## magnesium telluride (P4_2/mnm)
HSE06 results
calculated min. direct gap: 3.277 eV
experiment: MgTe (zincblende, F-43m): band gap 3.4 eV (direct, low temperature)

## SnS2 (R-3m), +3% uniaxial strain along [1-100]
HSE06+D3(BJ) results
calculated bandgap: 1.90 eV
experiment: unstrained SnS2 (2H, P-3m1): band gap 2.2 eV (indirect)

## VCu3Se3Te (R3m), on the lattice of Cu3VS3Te
LDA+U results
remark: without LO-TO splitting
top zone-centre optical mode: 363 cm⁻¹

## SnZnAu2Mg (P3m1), on the lattice of MgAu2ZnAl
PBEsol results
near-Fermi-level density of states (DOS, window half-width ≈ 0.2 eV): 0.168 states/eV per atom